Within r2SCAN+rVV10 with HSE06 band edges, the GeS(100) [Pnma]/SrGeTeO<sub>6</sub>(11-22) [P312] heterojunction is found to have a hole barrier from GeS into SrGeTeO<sub>6</sub> of 3.53 eV and an electron barrier from SrGeTeO<sub>6</sub> into GeS of -0.02 eV.